Calculated properties

formula	symmetry	functional	result
C16H32Cl2Ga2N2O2	P-1	r²SCAN+rVV10	m_h* along b 4.7 m_0; hole effective mass m_h* at 11° from the (001) normal 46 m_0
Cs3Sm2AcTe6	C2/m	r²SCAN+rVV10	a-axis hole effective mass 0.49 m_0; m_h* along b 0.50 m_0; hole effective mass perpendicular to the ab plane 2.7 m_0
CsAgScCl6	C2	r²SCAN+rVV10	m_h* along b 2.6 m_0; hole mass 13° off [101] 11 m_0; hole mass 6° off [10−1] 25 m_0
NaAcCd2O4	I4/mmm	DFT-r2SCAN	valence-band hole effective mass within the ab plane 0.49 m_0; effective hole mass along the crystallographic c axis 18 m_0